periclase (magnesium oxide), Ga substitutional on Mg adjacent to a Li substitutional on Mg, charge +1, spin 1/2, about Cs symmetry, nucleus: Mg with 6 O at 2.00 to 2.22 Å, 2.22 Å from the atom with the most spin by PBEsol on HSE06 geometries (remark: HSE06, which gave the structure, may spread the hole too far) -> magnesium-25 quadrupole coupling constant eQV_zz/h 1.64 MHz, Voronoi atomic spin population ρ 0.003 electrons